DFT results

Ge<sub>2</sub>SiC (Cm, monoclinic), (010) face, 4.7 Å film by GGA-PBEsol => mean nearest-neighbor separation 2.000 Å, film thickness t from the outermost nuclear positions 3.937 Å, shortest interatomic distance 1.407 Å
BiSbSe2Te (R3m), sheet, 2 layers by HSE06@PBE (remark: doubtful) => E<sub>vac</sub> − E<sub>VBM</sub> 4.82 eV
ScInN<sub>2</sub>, (11-20) film, about 7 Å thick, with Al for the outermost Sc by GGA-PBEsol => mean nearest-neighbor separation 1.946 Å, thickness d from the bottommost to the topmost atom 5.247 Å, nearest-neighbour distance from a substitution site to the rest of the slab 1.805 Å
geikielite (magnesium titanate), (0001) face, 14.0 Å film by r²SCAN => E<sub>vac</sub> − E<sub>VBM</sub> 4.51 eV
Pt3SeS5, sheet by PW91 (remark: doubtful: it includes the strain energy of another functional's geometry) => enthalpy of mixing from the two-dimensional end members PtSe<sub>2</sub> and PtS<sub>2</sub> of the same structure type 3.672 meV/atom
MgZnSnO<sub>4</sub> (Pmc2<sub>1</sub>, orthorhombic) by r²SCAN (remark: doubtful: it includes the strain energy of another functional's geometry) => mixing energy relative to Mg<sub>2</sub>SnO<sub>4</sub> and Zn<sub>2</sub>SnO<sub>4</sub> in the Pbam structure 9.762 meV/atom
C15 KBi<sub>2</sub> by LDA (remark: doubtful: the k-mesh, or the interpolation on it, may be too coarse) => density of states within about 0.4 eV of the Fermi energy 0.343 states/eV per atom
WMoS<sub>4</sub> (Cm, monoclinic), sheet, 1 layer by PBE+D3(BJ) => E<sub>vac</sub> − E<sub>CBM</sub> 3.96 eV
monoclinic hafnium oxide, Bi atom occupying a Hf lattice site (Bi<sub>Hf</sub>), 1 in 8 by r²SCAN+rVV10 => total magnetization of the cell 1 μB, highest spin moment of any atom 0.129 μB
TaCo<sub>2</sub> (R-3m, rhombohedral), neutral Co monovacancy (V<sub>Co</sub>) (site 2 of 2), under +1% of biaxial strain in the (111) plane, 24-atom cell by GGA-PBE => density of states within about 0.4 eV of the Fermi energy 1.427 states/eV per atom, spin polarisation in the vicinity of the Fermi level -0.42 %, highest spin moment of any atom 0.016 μB
Si<sub>2</sub>CGe (P-4m2, tetragonal), Sb atom occupying a Ge lattice site (Sb<sub>Ge</sub>), 1 in 8 by LDA => density of states within about 0.4 eV of the Fermi energy 0.147 states/eV per atom
CsNiCl3 (P63/mmc) by r²SCAN => ΔH<sub>f</sub> -1.62 eV/atom